Simulation summary

- W3C2O2(01-15) (R-3m): r²SCAN work function 5.45 eV
- Co9Ge2Si(011) (Immm): r²SCAN work function 4.50 eV
- LiBaN(101) (P4_2/mmc): r²SCAN work function 2.28 eV
- PtIrO4(110) (Cmmm): r²SCAN work function 6.76 eV
- Ni4GeAs (P21/m), (10-1) surface, no spin: r²SCAN work function 4.81 eV
- AcNi2As2 (P4/nmm), (100) surface, no spin: r²SCAN work function 3.72 eV
- TiP-type ZrP(10-11): r²SCAN work function 4.39 eV
- TaMo7Ge4Si12 (P4/mmm), (110) surface: r²SCAN work function 4.20 eV
- TaWSi3P(010) (Amm2): r²SCAN work function 4.24 eV
- K3Al12O4N10(001) (I-4m2): r2SCAN+rVV10 work function 3.59 eV
- CsCl-type TiRu(211): r²SCAN work function 3.65 eV
- HfTiW2C4(01-12) (P-3m1): r²SCAN work function 4.66 eV
- LaCoGa (C2/m), (100) surface: r²SCAN work function 3.06 eV
- Sb8Te(0001) (P-3m1): r2SCAN+rVV10 work function 4.36 eV
- Ta4CN3(10-12) (P6_3/mmc): r²SCAN work function 4.66 eV
- Zr3WOs3 (R-3), (3-2-12) surface: r²SCAN work function 4.37 eV
- MnAuHg(112) (P4/nmm): r²SCAN work function 4.21 eV
- Re4OsN(0001) (P-6m2): r²SCAN work function 5.75 eV
- YPtAu2(100) (Pmmn): r²SCAN work function 4.18 eV
- Sc2HfGe3(113) (Cmcm): r²SCAN work function 4.15 eV
- HfCuAu (P4/nmm), (111) surface: r²SCAN work function 4.02 eV
- Ga2Ir3Se4 (P21/c), (001) surface: r²SCAN work function 4.49 eV
- Fe3Co(211) (P4/mmm): r²SCAN work function 4.34 eV
- Tm3Ru2 (I4/mmm), (001) surface: r²SCAN work function 2.78 eV
- Sc2Ti3B2C4(10-18) (P6_3/mmc): r²SCAN work function 4.14 eV
- PdBi(10-11) (P6_3/mmc): r2SCAN+rVV10 work function 4.46 eV
- PtAg3(111) (Pm-3m): r²SCAN work function 4.68 eV
- Ti2VO6(013) (C2/m): r2SCAN+rVV10 work function 5.21 eV
- ScNi3(11-20) (R-3m): r²SCAN work function 4.12 eV
- Pt4AlGe2Si(20-1) (P2_1): r²SCAN work function 4.66 eV
- Ta2ReZn(210) (Fm-3m): PBEsol work function 4.30 eV
- Ba3NiZn2(041) (Cmcm), NM calculation: r²SCAN work function 2.43 eV